Computed values

The reaction O-H* + Hf(NMe2)4 → O-Hf(NMe2)3* + HNMe2 (Hf(NMe2)4 = tetrakis(dimethylamido)hafnium) at a full inhibitor layer of bis(dimethylamino)dimethylsilane (bound by SiMe2(NMe2)2 + H* → SiC4H12N* + C2H7N; 1.9 per nm²), less one molecule per cell, on native-oxide model for ruthenium consisting of a disordered RuO₂ layer on Ru(0001) with 3.8 OH per square nanometre (1.57 nm² cell, gas at 10 Pa) was studied in transition-state theory on rev-vdW-DF2//r2SCAN+rVV10 (remark: not checked against measurements; from a constrained structure, not a true saddle; its electronic state is in doubt; one patch of a glass that a learned potential made; the products lie above the transition state; with estimated vibrations), where its log10 of the reactive sticking coefficient at 250 °C equals 0.0.
Within transition-state theory on rev-vdW-DF2//r2SCAN+rVV10, the reaction MoOCl(μ-O)* + H2 → MoHO(μ-O)* + HCl on Si(100)-(2×1), with one H on each dimer atom, carrying the product of Si-H* + MoO2Cl2 → Si-MoO2Cl* + HCl (with one of its O inserted into a bond of the surface) (1.18 nm² cell, gas at 10 Pa) (remark: not checked against measurements; a barrierless path may exist; a lower path may exist; a spin crossing wasn't calculated; a structure isn't fully relaxed; the precursor's own reaction is doubtful) is found to have a log10 of the reactive sticking coefficient at 250 °C of -15.4.
The reaction O-H* + Ru(dmpd)2 → O-Ru(dmpd)* + Hdmpd (Ru(dmpd)2 = bis(2,4-dimethylpentadienyl)ruthenium) on amorphous TiO₂ surface bearing 4.1 OH groups per nm² (1.46 nm² cell, gas at 10 Pa) was studied in transition-state theory on HSE06-D3(BJ)//r2SCAN+rVV10 (remark: r2SCAN+rVV10 missed its lab check on sticking probabilities; one patch of a glass that a learned potential made), where its log10 of the reactive sticking coefficient at 250 °C equals -0.5.
Within transition-state theory on r2SCAN+rVV10, the reaction ZrCp(NMe2)3 → Zr(C5H5)(NMe2)2* + NMe2* (ZrCp(NMe2)3 = (cyclopentadienyl)tris(dimethylamido)zirconium) at a full inhibitor layer of aniline (bound by aniline → C6H6N* + ½ H2; 4.5 per nm²) on pristine (100) surface of TiN (1.78 nm² cell, gas at 10 Pa) (remark: not checked against measurements; from a constrained structure, not a true saddle; the inhibitors move aside, over an unknown barrier; with estimated vibrations) is found to have a log10 of the reactive sticking coefficient at 250 °C of -52.2.
Within transition-state theory on optB88-vdW//r2SCAN+rVV10, the reaction MoF6 → MoF4* + F* + F* on Ta(110) (clean surface) (1.23 nm² cell, gas at 10 Pa) (remark: r2SCAN+rVV10 missed its lab check on sticking probabilities; an upper limit; no saddle was found) is found to have a log10 of the reactive sticking coefficient at 250 °C of 0.0.
The reaction Mo(PhEt)2 → Mo(PhEt)* + PhEt (Mo(PhEt)2 = bis(ethylbenzene)molybdenum) on a-WO₃ with 4.1 OH/nm² (W native oxide model) (1.46 nm² cell, gas at 10 Pa) was studied in transition-state theory on r2SCAN+rVV10 (remark: this method missed its lab check on sticking probabilities; a lower path may exist; an upper limit; from a constrained structure, not a true saddle; its electronic state is in doubt; one patch of a glass that a learned potential made; with estimated vibrations), where its log10 of the reactive sticking coefficient at 250 °C equals -2.5.
Within transition-state theory on r2SCAN+rVV10, the reaction [C4H10O3P]H* + MoF6 → [C4H10O3P]MoF5* + HF at a full inhibitor layer of butylphosphonic acid (bound by BuPO3H2 → PC4H10O3* + ½ H2; 5.4 per nm²) on bare W(110) (1.48 nm² cell, gas at 10 Pa) (remark: not checked against measurements; an unconfirmed saddle; each molecule is taken to wait as the bound ion; its electronic state is in doubt; with estimated vibrations) is found to have a log10 of the reactive sticking coefficient at 400 °C of 0.0.
Within transition-state theory on optB88-vdW//r2SCAN+rVV10, the reaction O-H* + Ru(EtCp)(dmpd) → O-Ru(EtCp)* + Hdmpd (Ru(EtCp)(dmpd) = (2,4-dimethylpentadienyl)(ethylcyclopentadienyl)ruthenium) on a-MoO₃ with 4.1 OH/nm² (Mo native oxide model) (1.46 nm² cell, gas at 10 Pa) (remark: r2SCAN+rVV10 missed its lab check on sticking probabilities; an upper limit; from a constrained structure, not a true saddle; one patch of a glass that a learned potential made; with estimated vibrations) is found to have a log10 of the reactive sticking coefficient at 250 °C of -1.0.
Within transition-state theory on HSE06-D3(BJ)//r2SCAN+rVV10, the reaction [C4H9S]* + Y(MeCp)3 → MeCp* + [C4H9S]Y(MeCp)2 (Y(MeCp)3 = tris(methylcyclopentadienyl)yttrium) at a full inhibitor layer of butanethiol (bound by BuSH + OH* → C4H9S* + H2O; 3.3 per nm²) on amorphous HfO₂ surface bearing 6.7 OH groups per nm² (1.19 nm² cell, gas at 10 Pa) (remark: not checked against measurements; from a constrained structure, not a true saddle; one patch of a glass that a learned potential made; with estimated vibrations) is found to have a log10 of the reactive sticking coefficient at 250 °C of -11.3.
The reaction O-H* + Ru(acac)3 → O-Ru(acac)2* + Hacac (Ru(acac)3 = tris(acetylacetonato)ruthenium) at a full inhibitor layer of (dimethylamino)trimethylsilane (bound by SiMe3(NMe2) + H* → SiC3H9* + C2H7N; 0.7 per nm²) on methylated a-SiO₂ (SiOCH model) with 2.8 Si-CH₃ and 1.4 OH per nm² (1.45 nm² cell, gas at 10 Pa) was studied in transition-state theory on rev-vdW-DF2//r2SCAN+rVV10 (remark: not checked against measurements; an unconfirmed saddle; one patch of a glass that a learned potential made; the slab may have a lower form; with estimated vibrations), where its log10 of the reactive sticking coefficient at 250 °C equals -17.0.
Within transition-state theory on rev-vdW-DF2//r2SCAN+rVV10, the reaction TiCl4 → TiCl4* (between the inhibitors) at a full inhibitor layer of bis(dimethylamino)dimethylsilane (bound by SiMe2(NMe2)2 → SiC6H17N2* + ½ H2; 1.9 per nm²) on Ru(0001) (clean surface) (1.57 nm² cell, gas at 10 Pa) (remark: not checked against measurements; from a constrained structure, not a true saddle; the inhibitors move aside, over an unknown barrier; the top may be a constrained point on the way into the layer; with estimated vibrations) is found to have a log10 of the reactive sticking coefficient at 250 °C of -1.1.
Within transition-state theory on rev-vdW-DF2//r2SCAN+rVV10, the reaction [C4H9S]* + MoCl5 → Cl* + [C4H9S]MoCl4 at a full inhibitor layer of butanethiol (bound by BuSH → C4H9S* + ½ H2; 6.5 per nm²), less one molecule per cell, on pristine (110) surface of NiAl (0.92 nm² cell, gas at 10 Pa) (remark: not checked against measurements; a lower path may exist; each molecule is taken to wait as the bound ion; from a constrained structure, not a true saddle; the reference layer relaxed to a lower form; the top may be a constrained point on the way into the layer; with estimated vibrations) is found to have a log10 of the reactive sticking coefficient at 400 °C of -9.9.
The reaction C4H9S* + H2 → BuSH + H* at a full inhibitor layer of butanethiol (bound by BuSH → C4H9S* + ½ H2; 5.9 per nm²) on bare Mo(110) (1.54 nm² cell, gas at 10 Pa) was studied in transition-state theory on r2SCAN+rVV10 (remark: this method missed its lab check on layers' densities and losses; a higher saddle may lie on the way; an upper limit), where its log10 of the reactive sticking coefficient at 250 °C equals -14.7.
Within transition-state theory on optB88-vdW//r2SCAN+rVV10, the reaction O-H* + WCl5 → O-WCl4* + HCl at a full inhibitor layer of acetylacetone (enol) (bound by Hacac + OH* → C5H7O2* + H2O; 3.6 per nm²), less one molecule per cell, on amorphous Al2O3 with 7.2 OH per nm² (1.11 nm² cell, gas at 10 Pa) (remark: not checked against measurements; from a constrained structure, not a true saddle; one patch of a glass that a learned potential made; the slab has a lower form; the top may be a constrained point on the way into the layer; with estimated vibrations) is found to have a log10 of the reactive sticking coefficient at 400 °C of -0.2.
The reaction [C2F3O2]* + Ru(tmm)(CO)3 → [C2F3O2]Ru(tmm)(CO)2* + CO (Ru(tmm)(CO)3 = tricarbonyl(trimethylenemethane)ruthenium) at a full inhibitor layer of CF3COOH (bound by CF3COOH → C2O2F3* + ½ H2; 6.1 per nm²), less one molecule per cell, on bare Cu(111) (1.48 nm² cell, gas at 10 Pa) was studied in transition-state theory on r2SCAN+rVV10 (remark: not checked against measurements; a higher saddle may lie on the way; no saddle was found; the products lie above the transition state; with estimated vibrations), where its log10 of the reactive sticking coefficient at 250 °C equals -19.8.
The reaction [C5H7O2]* + Ru(C6H6)(chd) → [C5H7O2]Ru(C6H6)* + chd (Ru(C6H6)(chd) = (benzene)(1,3-cyclohexadiene)ruthenium) at a full inhibitor layer of acetylacetone (enol) (bound by Hacac + NH2* → C5H7O2* + NH3; 3.4 per nm²) on amorphous Si3N4 with 4.3 NH2 and 4.3 NH per nm² (1.16 nm² cell, gas at 10 Pa) was studied in transition-state theory on r2SCAN+rVV10 (remark: not checked against measurements; from a constrained structure, not a true saddle; its edge-sharing tetrahedra may be unusually reactive; one patch of a glass that a learned potential made; the products lie above the transition state; the slab has a lower form; with estimated vibrations), where its log10 of the reactive sticking coefficient at 250 °C equals -27.2.